Calculated properties

| formula | space group | method | result |
|---|---|---|---|
| AgMg<sub>8</sub>Pd<sub>2</sub> | C2/m | r²SCAN | C<sub>46</sub> 14.0 GPa |
| Y2InGa | P4/mmm | r²SCAN | C<sub>11</sub> 97.6 GPa; C<sub>12</sub> 34.7 GPa; C<sub>13</sub> 60.5 GPa; C<sub>33</sub> 79.4 GPa; C<sub>44</sub> 45.9 GPa; C<sub>66</sub> 50.5 GPa |